First-principles data

As on O's site in monoclinic HfO2 (P21/c) (on the O site with 3 Hf neighbours at a mean 2.08 Å, net spin 0 μB at charge +5 and 1 μB at charge +4, in a metastable form at charge +4) was studied in DD-r²SCAN (remark: it has rearranged away from the named sites; one charge is never the lowest (negative U); the host also self-traps holes; such values missed their lab check), where its vertical emission energy if radiative (hole capture at charge +4) equals 0.72 eV and its vertical photoionization energy (hole release from charge +5) equals 4.36 eV.